## C40 chromium disilicide [P6_222, hexagonal], Cl_{Si} defect, substituted fraction x = 1/18
DFT-LDA results
remark: doubtful: it includes the strain energy of another functional's geometry
energy of substitution: 3.9 eV

## hexagonal Co3Si [P6_3/mmc, hexagonal], substitutional vanadium on the cobalt site, substituted fraction x = 1/18
GGA-PBEsol results
energy of substitution: -0.5 eV

## monoclinic SnTiNb2S8 [C2, monoclinic], Bi_{Sn} defect, substituted fraction x = 1/4
r²SCAN results
remark: doubtful: it includes the strain energy of another functional's geometry
energy of substitution: 0.6 eV

## monoclinic Rb2CaThSe4 [P2/m, monoclinic], Ce_{Th} defect, substituted fraction x = 1/4
r²SCAN results
energy of substitution: 0.6 eV

## tetragonal Pt6AuIn [P4/mmm, tetragonal], Ga_{Pt} defect (next to 4 Au and 8 Pt), substituted fraction x = 1/24
PET-OMat-S (machine-learned potential) results
energy of substitution: -1.2 eV

## tetragonal ThOPo [P4/nmm, tetragonal], As_{Po} defect, substituted fraction x = 1/8
r²SCAN results
remark: doubtful: it includes the strain energy of another functional's geometry
energy of substitution: 1.5 eV

## orthorhombic Ag2PO4 [Fddd, orthorhombic], As_{P} defect, substituted fraction x = 1/6
HSE results
energy of substitution: 4.0 eV

## hexagonal Zr2Cr3Si [P6_3/mmc, hexagonal], Mn_{Cr} defect, substituted fraction x = 1/18
MACE-MPA-0 (machine-learned potential) results
energy of substitution: -0.5 eV

## UAs [Pm-3m], Pb substituting for As, 1 in 16
MACE-MPA-0 (machine-learned potential) results
energy of substitution: 2.7 eV

## hexagonal UReB3 [P6_3/mmc, hexagonal], Zr_{U} defect, substituted fraction x = 1/12
r2SCAN+D3(BJ)+SOC results
remark: doubtful: it includes the strain energy of another functional's geometry
energy of substitution: 0.0 eV

## triclinic La2Cu2P3 [P-1, triclinic], S_{P} defect (8-fold site), substituted fraction x = 1/12
PET-OMAD-S (machine-learned potential) results
energy of substitution: -1.0 eV

## rhombohedral InCrO2 [R-3m, rhombohedral], Hg_{In} defect, substituted fraction x = 1/7
HSE results
energy of substitution: 1.3 eV